DFT results

Compound, Symmetry, System, Functional, Metastable transition level ε(3+/2+) measured from the VBM [eV]
monoclinic HfO2, "P21/c, monoclinic", nearest-neighbor V_O–H_i pair, r2SCAN, 2.75